DFT results

| Formula | Space group | System | Method | Result |
|---|---|---|---|---|
| O | R-3m, rhombohedral | at 1.5 GPa | HSE06+D3(BJ) | maximum spin magnetic moment on a single atom 0.833 μ_B; median photon energy hν for optical transitions 17.29 eV |
| TiGaH6 | R-3m | - | DFT (PBEsol) | mean nearest-neighbor separation 1.684 Å; lattice parameter a 3.680 Å; mean distance between the hydrogen site and the 2 closest atoms 1.611 Å |
| Y2SbO2 | I4/mmm, tetragonal | - | SevenNet-l3i5 (machine-learned potential) | average volume per atom 20 Å^3/atom |
| Sc2SbS | Pmmn, orthorhombic | - | HSEsol | average volume per atom 21 Å^3/atom |
| niobium germanide Nb4Ge3 | I4/mmm, tetragonal | - | PET-OMat-S (machine-learned potential) | average volume per atom 17 Å^3/atom |
| Cu2MnGeSe4 | Pmn21 | - | DFT-LDA | DOS near E_F (about ±0.4 eV) 0.158 states/eV per atom; spin polarization near E_F -18.66 %; maximum spin magnetic moment on a single atom 4.321 μ_B |
| Y3C2 | R-3m | +1.6% biaxial strain in the (11-20) plane | r2SCAN meta-GGA | lattice parameter a 3.671 Å; lattice parameter c 28.65 Å; ρ 4.378 g/cm3; mean nearest-neighbor separation 2.436 Å; minimum first-shell distance around C 2.387 Å; longest C bond length in the first coordination shell 2.680 Å |
| cesium lanthanum cadmium chloride CsLaCdCl6 | P312, trigonal | - | HSE06 hybrid DFT | calculated minimum direct energy gap 5.560 eV |